formula & space group & system & functional & net spin moment [μB/atom] \\
\hline
alpha′-CoFe & - & (110)-oriented surface, 7.9 Å thin film & DFT-PBEsol & 2.22 \\
Fe$_2$RhCo & P4/mmm & - & DFT-PBE & 2.14 \\
Fe$_2$NiPt$_5$ & I4/mmm & - & DFT-PBEsol & 1.12 \\
EuCuO$_2$ & R$\bar{3}$m & - & DFT-PBE & 1.50 \\